crystal & symmetry & system & theory & remark & result \\
\hline
Th2Pt4InSn & P-3m1 & - & r2SCAN & - & mass per unit volume 14.23 g/cm³; formation energy ΔE$_{cp}$ relative to the most competing phases 34 meV per atom; cohesive energy 6.10 eV/atom; DOS(E$_{F}$) 0.47 per eV per atom \\
monoclinic ordered Hf$_{0.5}$Ti$_{0.5}$O$_{2}$(11-1) surface & P2$_{1}$/c & - & r2SCAN & - & surface energy 1.1 J m-2 \\
TaBO4 & I41/amd & temperature: 300, grain: 20 & r2SCAN & - & κ$_{L}$ along the highest-κ direction at room temperature (r2SCAN, BTE) 51.93 W/(m·K); r2SCAN-BTE orientationally averaged lattice thermal conductivity at room temperature in the isotopically pure limit 46.25 W/(m·K); 4-phonon to total scattering rate ratio for heat-carrying modes (phonon BTE, r2SCAN, 300 K) 2.0 %; r2SCAN BTE mean free path Λ$_{50}$ at 50% thermal conductivity accumulation at room temperature 188.3 nm; lattice contribution to the thermal conductivity along a at room temperature (Boltzmann transport, r2SCAN functional) 43.17 W/(m·K); b-axis lattice thermal conductivity at room temperature from the Boltzmann transport equation with r2SCAN 43.17 W/(m·K) \\
tetragonal VHfSi & P4/nmm & - & G₀W₀@r2SCAN & - & inelastic lifetime τ of 2 eV electrons in the G0W0 approximation 7.5 fs; single-shot GW inelastic MFP of excited electrons at 2 eV 1.9 nm; single-shot GW inelastic MFP of excited electrons at 5 eV 0.6 nm; quasihole lifetime at 2 eV from one-shot GW 6.3 fs; G0W0 hole inelastic mean free path at 2 eV 1.6 nm \\
triclinic ordered Ga$_{2}$Te$_{1.75}$Se$_{1.25}$(100) surface & P1 & - & r2SCAN+rVV10 & may be polar & surface energy 0.5 J m-2 \\
tetragonal K$_{5}$Se$_{3}$ & I4/m & - & r2SCAN+rVV10 & - & net spin moment 0.0 μ_B/atom \\
orthorhombic PdNi$_{2}$O$_{4}$ & Cmmm & - & r2SCAN+U & - & rigidity modulus 73 GPa; elastic modulus (E) 188 GPa \\
orthorhombic V$_{2}$HgO$_{6}$ & Pbcn & - & DD-RSH-CAM with spin-orbit coupling & - & calculated smallest vertical gap relative to the band gap E$_{g}$, both from DD-RSH-CAM 0.03 eV \\